DFT results

compound	symmetry	theory	result
Co2GeB	#187	r²SCAN	maximum local magnetic moment 1.00 Bohr magnetons; μ_0M_s 0.00 T; absolute value of the spin polarization at E_F 0.00 %; energy of the lowest non-ferromagnetic order relative to the ferromagnetic state -78.8 meV per magnetic atom
FeScSe3	#12	r²SCAN+rVV10	maximum local magnetic moment 3.45 Bohr magnetons; μ_0M_s 0.00 T; energy of the lowest non-ferromagnetic order relative to the ferromagnetic state -311 meV per magnetic atom